Calculations on a Ta atom (bonded to 4 N) of gaseous (tert-butylimido)tris(diethylamido)tantalum (Ta(NtBu)(NEt2)3) (isolated molecular species) with r2SCAN+rVV10 yield a smallest bonded Ta–N distance of 1.78 angstrom and a maximum Ta–N bond length of 2.01 angstrom.